Crystal, System, Method, Remark, "Activation energy of the defect's diffusivity (charge +1, 100 to 400 °C) [eV]"
interstitial H in a non-crystalline In-Sn-Zn mixed oxide (In:Sn:Zn = 4:1:1 by moles of metal), averaged over samples, HSE06 + transition-state theory with r²SCAN prefactors, "a learned potential made the glass; the activation energy is too high, to judge by measurements on In-Ga-Zn oxides", 1.21